clean Ru(0001), reaction Ru(EtCp)(dmpd) → C14H19Ru* + H* (by C-H scission; Ru(EtCp)(dmpd) = (2,4-dimethylpentadienyl)(ethylcyclopentadienyl)ruthenium) at a full inhibitor layer of pyridine (bound by pyridine → pyridine*; 2.5 per nm²), less one molecule per cell,, 1.57 nm² surface unit cell / rev-vdW-DF2//r²SCAN+rVV10 (remark: not checked against measurements; an unconfirmed saddle) / TS energy relative to separated reactants -0.70 eV / barrier height measured from the adsorbed state 0.31 eV / transition-state energy difference between the inhibited and uninhibited surfaces (inhibited − uninhibited, each at its best site) 0.47 eV